Calculated properties

Q: What does PBE0-D3(BJ) on r²SCAN+rVV10 geometries give for the reaction Si-O + NH3 → Si-NH2 + H-O of one molecule with one Si-O bond in amorphous SiO2 of ordinary density, built by bond switching (at one 1.61 Å bond picked as typical, with the attacked Si bonded to 4 O, and the leaving O to 2 Si at an angle of 146° to the bond) (remark: the glass is a bond-switching model)?
A: The calculated gap of the cell at Γ (before the molecule comes) is 8.31 eV, the calculated gap of the cell at Γ (with the molecule beside it, before it reacts) is 7.75 eV, the calculated gap of the cell at Γ (at the transition state) is 7.19 eV and the calculated gap of the cell at Γ (in the product) is 7.93 eV.

Task: estimate the PBE0-D3(BJ) on r²SCAN+rVV10 geometries result for the reaction Si-C + H2O → Si-OH + H-C of one molecule with one Si-C bond in amorphous silicon oxycarbide with 9% C and no H (modelled as Si42C10O64) (at one 1.94 Å bond picked for a low transition state, with the attacked Si bonded to 3 O and 1 C, and the leaving C to 4 Si at angles of 106°, 110° and 114° to the bond) (remark: the glass is a bond-switching model).
Answer: calculated gap of the cell at Γ (before the molecule comes) 7.16 eV, calculated gap of the cell at Γ (with the molecule beside it, before it reacts) 7.22 eV, calculated gap of the cell at Γ (at the transition state) 5.77 eV and calculated gap of the cell at Γ (in the product) 7.32 eV

Task: estimate the PBE0-D3(BJ) on r²SCAN+rVV10 geometries result for the reaction Si-O + HF → Si-F + H-O of one molecule with one Si-O bond in porous low-k organosilicate glass (SiCOH) with two methyl groups per three Si atoms (simulated as Si27C18O45H54) (cleavage of one 1.63 Å bond chosen for a low-lying product, between an attacked Si bonded to 3 O and 1 C and a leaving O bridging 2 Si at an angle of 138°) (remark: the glass is a bond-switching model; the highest of 2 saddles).
Answer: calculated gap of the cell at Γ (at the transition state) 7.87 eV

Q: What does PBE0-D3(BJ) on r²SCAN+rVV10 geometries give for the reaction Si-N + H2O → Si-OH + H-N of one molecule with one Si-N bond in Si2N2O with an amorphous structure (single representative site, d(Si–N) = 1.75 Å, attacked Si coordination: 1 O + 3 N, leaving N coordination: 3 Si, ∠Si–N–Si = 87° and 134° to the breaking bond) (remark: a learned potential made the glass)?
A: The calculated gap of the cell at Γ (before the molecule comes) is 5.91 eV and the calculated gap of the cell at Γ (with the molecule beside it, before it reacts) is 5.92 eV.

Task: estimate the PBE0-D3(BJ) on r²SCAN+rVV10 geometries result for the reaction Hf-O + HCl → Hf-Cl + H-O of one molecule with one Hf-O bond in HfSiO4 with an amorphous structure (at one representative 2.11 Å Hf–O bond, attacked Hf coordinated by 6 O, leaving O by 1 Si and 2 Hf at 92° and 135° to that bond) (remark: a learned potential made the glass).
Answer: calculated gap of the cell at Γ (before the molecule comes) 6.57 eV and calculated gap of the cell at Γ (with the molecule beside it, before it reacts) 6.40 eV

Task: estimate the PBE0-D3(BJ) on r²SCAN+rVV10 geometries result for the reaction Si-O + HF → Si-F + H-O of one molecule with one Si-O bond in amorphous Si4O5N2 (at one 1.64 Å bond picked for a low transition state, with the attacked Si bonded to 3 O and 1 N, and the leaving O to 2 Si at an angle of 125° to the bond) (remark: a learned potential made the glass; the attacked bond doesn't fully break).
Answer: calculated gap of the cell at Γ (at the transition state) 6.16 eV and calculated gap of the cell at Γ (in the product) 6.20 eV

Task: estimate the PBE0-D3(BJ) on r²SCAN+rVV10 geometries result for the reaction Zn-O + H2O → Zn-OH + H-O of one molecule with one Zn-O bond in amorphous Zn2SiO4 (at one 1.9 Å bond picked as typical, with the attacked Zn bonded to 4 O, and the leaving O to 1 Si and 2 Zn at angles of 113° and 119° to the bond) (remark: a learned potential made the glass; the attacked bond doesn't fully break; a higher saddle may lie on the way).
Answer: calculated gap of the cell at Γ (at the transition state) 4.53 eV

Q: What does PBE0-D3(BJ) on r²SCAN+rVV10 geometries give for the reaction Ta-N + HF → Ta-F + H-N of one molecule with one Ta-N bond in amorphous Ta3N5 (at one 1.96 Å bond picked for a low transition state, with the attacked Ta bonded to 5 N, and the leaving N to 3 Ta at angles of 98° and 151° to the bond) (remark: a learned potential made the glass; the molecule falls apart with no barrier; the attacked bond doesn't fully break)?
A: The calculated gap of the cell at Γ (in the product) is 2.98 eV.

Q: What does PBE0-D3(BJ) on r²SCAN+rVV10 geometries give for the reaction Si-O + H2O → Si-OH + H-O of one molecule with one Si-O bond in Y2Si2O7 with an amorphous structure (for one 1.62 Å Si–O bond chosen for a low-energy transition state, attacked Si bonded to 4 O, leaving O bonded to 1 Si and 2 Y at 94° and 126° to that bond) (remark: a learned potential made the glass)?
A: The calculated gap of the cell at Γ (before the molecule comes) is 6.71 eV and the calculated gap of the cell at Γ (with the molecule beside it, before it reacts) is 6.73 eV.

Task: estimate the r²SCAN+rVV10 result for the reaction Ti-O + H2O → Ti-OH + H-O of one molecule with one Ti-O bond in TiO2 with an amorphous structure (one bond selected for low E_TS, r = 1.92 Å, CN(attacked Ti) = 5 O, CN(leaving O) = 3 Ti, θ(Ti–O–Ti) = 105° and 114° relative to the bond) (remark: a learned potential made the glass; the attacked bond doesn't fully break).
Answer: calculated gap of the cell at Γ (at the transition state) 3.00 eV and calculated gap of the cell at Γ (in the product) 3.00 eV

Task: estimate the PBE0-D3(BJ) on r²SCAN+rVV10 geometries result for the reaction Y-O + H2O → Y-OH + H-O of one molecule with one Y-O bond in amorphous Y2O3 (at one 2.32 Å bond picked for a low transition state, with the attacked Y bonded to 6 O, and the leaving O to 3 Y at angles of 96° and 131° to the bond) (remark: a learned potential made the glass; the molecule falls apart with no barrier).
Answer: calculated gap of the cell at Γ (in the product) 6.05 eV

Task: estimate the PBE0-D3(BJ) on r²SCAN+rVV10 geometries result for the reaction Si-N + NH3 → Si-NH2 + H-N of one molecule with one Si-N bond in silicon-rich hydrogenated amorphous silicon nitride (SiN:H) with 13% H (modelled as Si52N56H16) (at one 1.75 Å bond picked for a low transition state, with the attacked Si bonded to 3 N and 1 Si, and the leaving N to 1 H and 2 Si at angles of 109° and 123° to the bond) (remark: the glass is a bond-switching model; the attacked bond doesn't fully break).
Answer: calculated gap of the cell at Γ (at the transition state) 3.98 eV and calculated gap of the cell at Γ (in the product) 3.96 eV

Q: What does r²SCAN+rVV10 give for the reaction B-N + HF → B-F + H-N of one molecule with one B-N bond in a-BN (sp²) (one bond selected for low E_TS, r = 1.46 Å, CN(attacked B) = 3 N, CN(leaving N) = 3 B, θ(B–N–B) = 95° and 139° relative to the bond) (remark: the glass is a bond-switching model; the highest of 2 saddles)?
A: The calculated gap of the cell at Γ (at the transition state) is 2.69 eV.

Task: estimate the PBE0-D3(BJ) on r²SCAN+rVV10 geometries result for the reaction Si-O + HF → Si-F + H-O of one molecule with one Si-O bond in amorphous Hf2Si2O5N2 (at one 1.6 Å bond picked for a low transition state, with the attacked Si bonded to 3 O and 1 N, and the leaving O to 1 Si and 1 Hf at an angle of 137° to the bond) (remark: a learned potential made the glass; the highest of 2 saddles; the attacked bond doesn't fully break).
Answer: calculated gap of the cell at Γ (at the transition state) 4.97 eV

Q: What does PBE0-D3(BJ) on r²SCAN+rVV10 geometries give for the reaction Si-C + NH3 → Si-NH2 + H-C of one molecule with one Si-C bond in a-SiC:H with 42 at.% H (modeled as Si40C44H60) (at one 1.91 Å bond picked for a low transition state and for a low product, with the attacked Si bonded to 1 H and 3 C, and the leaving C to 1 H and 3 Si at angles of 101°, 103° and 131° to the bond) (remark: the glass is a bond-switching model)?
A: The calculated gap of the cell at Γ (before the molecule comes) is 4.47 eV, the calculated gap of the cell at Γ (with the molecule beside it, before it reacts) is 4.47 eV, the calculated gap of the cell at Γ (at the transition state) is 4.16 eV and the calculated gap of the cell at Γ (in the product) is 4.47 eV.

Task: estimate the PBE0-D3(BJ) on r²SCAN+rVV10 geometries result for the reaction Si-O + H2O → Si-OH + H-O of one molecule with one Si-O bond in La2Si2O7 with an amorphous structure (one typical bond, r(Si–O) = 1.6 Å, CN(attacked Si) = 4 O, CN(leaving O) = 1 Si + 2 La, θ at O = 124°, 134° relative to the bond) (remark: a learned potential made the glass; the highest of 3 saddles; a higher saddle may lie on the way).
Answer: calculated gap of the cell at Γ (at the transition state) 7.09 eV

Task: estimate the PBE0-D3(BJ) on r²SCAN+rVV10 geometries result for the reaction Si-C + H2S → Si-SH + H-C of one molecule with one Si-C bond in hydrogenated amorphous silicon carbon nitride (SiCN:H) with 39 at.% H (model composition Si36N22C28H54) (at one 1.89 Å bond picked for a low transition state and for a low product, with the attacked Si bonded to 1 H, 1 N and 2 C, and the leaving C to 1 H and 3 Si at angles of 90°, 110° and 146° to the bond) (remark: the glass is a bond-switching model).
Answer: calculated gap of the cell at Γ (before the molecule comes) 5.49 eV, calculated gap of the cell at Γ (with the molecule beside it, before it reacts) 5.52 eV, calculated gap of the cell at Γ (at the transition state) 4.07 eV and calculated gap of the cell at Γ (in the product) 5.45 eV

Task: estimate the PBE0-D3(BJ) on r²SCAN+rVV10 geometries result for the reaction Si-N + H2O → Si-OH + H-N of one molecule with one Si-N bond in a-SiN:H with 20 at.% H (Si44N62H26 model) (attack on Si bonded to 4 N, cleaving one typical 1.71 Å bond to N that links 3 Si, at 111° and 131° to that bond) (remark: the glass is a bond-switching model; the attacked bond doesn't fully break).
Answer: calculated gap of the cell at Γ (at the transition state) 5.95 eV and calculated gap of the cell at Γ (in the product) 5.93 eV

Task: estimate the PBE0-D3(BJ) on r²SCAN+rVV10 geometries result for the reaction In-O + H2O → In-OH + H-O of one molecule with one In-O bond in In2O3 with an amorphous structure (single representative site, r(In–O) = 2.19 Å, 6 O on the attacked In, 4 In on the leaving O, angles to the bond 98°/106°/108°) (remark: a learned potential made the glass; the molecule falls apart with no barrier; the attacked bond doesn't fully break).
Answer: calculated gap of the cell at Γ (in the product) 2.87 eV

Q: What does PBE0-D3(BJ) on r²SCAN+rVV10 geometries give for the reaction Si-O + H2O → Si-OH + H-O of one molecule with one Si-O bond in amorphous Si44O66 cell representing SiOₓ at x = 1.5 (site selected as typical, Si–O distance 1.63 Å, first shell of 4 O for the attacked Si and 2 Si for the leaving O, Si–O–Si = 156°) (remark: the glass is a bond-switching model)?
A: The calculated gap of the cell at Γ (before the molecule comes) is 4.58 eV, the calculated gap of the cell at Γ (with the molecule beside it, before it reacts) is 4.63 eV, the calculated gap of the cell at Γ (at the transition state) is 4.53 eV and the calculated gap of the cell at Γ (in the product) is 4.46 eV.

Q: What does PBE0-D3(BJ) on r²SCAN+rVV10 geometries give for the reaction Si-OH + HCl → Si-Cl + H2O of one molecule with one Si-OH bond in amorphous SiO2 (OH/Si = 1/6, modeled as Si36O75H6) (at a 1.62 Å scissile bond chosen as representative, where the attacked silicon has 4 O ligands and the leaving oxygen binds 1 H and 1 Si at 122° to the bond) (remark: the glass is a bond-switching model; leaves out any barrier to the bond's final parting)?
A: The calculated gap of the cell at Γ (at the transition state) is 6.34 eV.

Q: What does PBE0-D3(BJ) on r²SCAN+rVV10 geometries give for the reaction Si-H + H2 → Si-H + H2 of one molecule with one Si-H bond in hydrogenated amorphous Si network (H12Si108) in which 10% of the atoms are H (at one 1.49 Å bond picked for a low transition state, with the attacked Si bonded to 2 H and 2 Si, and the leaving H to 1 Si) (remark: a learned potential made the glass; the highest of 2 saddles; a higher saddle may lie on the way)?
A: The calculated gap of the cell at Γ (at the transition state) is 1.80 eV.

Q: What does r²SCAN+rVV10 give for the reaction Al-O + HF → Al-F + H-O of one molecule with one Al-O bond in Al2O3 with an amorphous structure (attack on Al bonded to 4 O, cleaving one 1.68 Å bond to O that bridges 2 Al at 125°, site chosen for low product energy) (remark: a learned potential made the glass)?
A: The calculated gap of the cell at Γ (before the molecule comes) is 4.31 eV.

Q: What does PBE0-D3(BJ) on r²SCAN+rVV10 geometries give for the reaction Si-N + H2 → Si-H + H-N of one molecule with one Si-N bond in amorphous SiBCN network in which 8% of the atoms are hydrogen (simulation cell Si28B24N54C8H10) (one scissile bond of 1.97 Å picked for a low-energy TS, attacked Si centre bearing 4 N, departing N bearing 1 B and 3 Si at 82°, 106° and 126° to the scissile bond) (remark: the glass is a bond-switching model; this glass's gap and easiest reactions may be those of defects)?
A: The calculated gap of the cell at Γ (before the molecule comes) is 4.09 eV, the calculated gap of the cell at Γ (with the molecule beside it, before it reacts) is 4.08 eV, the calculated gap of the cell at Γ (at the transition state) is 4.00 eV and the calculated gap of the cell at Γ (in the product) is 3.95 eV.

Q: What does PBE0-D3(BJ) on r²SCAN+rVV10 geometries give for the reaction B-O + HF → B-F + H-O of one molecule with one B-O bond in borophosphosilicate glass (Si28B6P4O75, B:P:Si = 3:2:14) (B–O scission at a site chosen as representative, 1.36 Å bond, target B bound to 3 O, leaving-group O shared by 1 B and 1 Si with a bridging angle of 127°) (remark: the glass is a bond-switching model; the attacked bond doesn't fully break)?
A: The calculated gap of the cell at Γ (at the transition state) is 7.77 eV and the calculated gap of the cell at Γ (in the product) is 7.76 eV.

Task: estimate the PBE0-D3(BJ) on r²SCAN+rVV10 geometries result for the reaction Si-N + NH3 → Si-NH2 + H-N of one molecule with one Si-N bond in amorphous Si3N4 (at one 1.65 Å bond picked for a low transition state and for a low product, with the attacked Si bonded to 4 N, and the leaving N to 3 Si at angles of 118° and 132° to the bond) (remark: a learned potential made the glass).
Answer: calculated gap of the cell at Γ (before the molecule comes) 4.89 eV and calculated gap of the cell at Γ (with the molecule beside it, before it reacts) 5.06 eV

Q: What does PBE0-D3(BJ) on r²SCAN+rVV10 geometries give for the reaction Al-O + H2O → Al-OH + H-O of one molecule with one Al-O bond in amorphous Zr2Al2O7 (at one 1.82 Å bond picked as typical, with the attacked Al bonded to 5 O, and the leaving O to 1 Al and 2 Zr at angles of 108° and 136° to the bond) (remark: a learned potential made the glass; the attacked bond doesn't fully break)?
A: The calculated gap of the cell at Γ (in the product) is 6.10 eV.

Task: estimate the PBE0-D3(BJ) on r²SCAN+rVV10 geometries result for the reaction Si-N + H2O → Si-OH + H-N of one molecule with one Si-N bond in hydrogenated amorphous silicon carbon nitride (SiCN:H) with 21 at.% H (model composition Si46N32C26H28) (one typical 1.79 Å Si–N bond, bonded neighbours: 3 N and 1 C for the target Si, 3 Si for the outgoing N, whose back-bonds lie at 116° and 120° to the bond) (remark: the glass is a bond-switching model; this glass's gap and easiest reactions may be those of defects; the attacked bond doesn't fully break).
Answer: calculated gap of the cell at Γ (in the product) 4.68 eV

Q: What does PBE0-D3(BJ) on r²SCAN+rVV10 geometries give for the reaction P-O + HF → P-F + H-O of one molecule with one P-O bond in phosphorus-doped oxide (PSG) with 1 P per 8 Si (Si32P4O74 cell) (P–O scission at a site chosen as representative, 1.55 Å bond, target P bound to 4 O, leaving-group O shared by 1 P and 1 Si with a bridging angle of 147°) (remark: the glass is a bond-switching model)?
A: The calculated gap of the cell at Γ (before the molecule comes) is 7.79 eV, the calculated gap of the cell at Γ (with the molecule beside it, before it reacts) is 7.98 eV and the calculated gap of the cell at Γ (in the product) is 8.04 eV.

Q: What does PBE0-D3(BJ) on r²SCAN+rVV10 geometries give for the reaction Si-O + H2O → Si-OH + H-O of one molecule with one Si-O bond in amorphous SiOCN network in which 11% of the atoms are hydrogen (simulation cell Si40O40N18C10H14) (one typical site, d(Si–O) = 1.63 Å, ∠Si–O–Si = 126°, attacked Si coordination 2 O + 1 N + 1 C, leaving O coordination 2 Si) (remark: the glass is a bond-switching model)?
A: The calculated gap of the cell at Γ (before the molecule comes) is 6.46 eV and the calculated gap of the cell at Γ (with the molecule beside it, before it reacts) is 6.50 eV.

Q: What does PBE0-D3(BJ) on r²SCAN+rVV10 geometries give for the reaction Al-O + HF → Al-F + H-O of one molecule with one Al-O bond in Al2SiO5 with an amorphous structure (attack on Al bonded to 4 O, cleaving one typical 1.8 Å bond to O that links 3 Al, at 123° and 127° to that bond) (remark: a learned potential made the glass)?
A: The calculated gap of the cell at Γ (before the molecule comes) is 6.47 eV.

Q: What does PBE0-D3(BJ) on r²SCAN+rVV10 geometries give for the reaction Si-C + HCl → Si-Cl + H-C of one molecule with one Si-C bond in organosilicate glass (SiCOH) with 25% of its bridges as Si-CH2-Si (Si32C16O48H32 model) (attack on Si bonded to 2 O and 2 C, cleaving one 1.87 Å bond to C that carries 2 H and 2 Si, at 108°, 108° and 120° to that bond, site chosen for low TS energy) (remark: the glass is a bond-switching model)?
A: The calculated gap of the cell at Γ (before the molecule comes) is 7.01 eV, the calculated gap of the cell at Γ (with the molecule beside it, before it reacts) is 7.07 eV, the calculated gap of the cell at Γ (at the transition state) is 5.37 eV and the calculated gap of the cell at Γ (in the product) is 7.12 eV.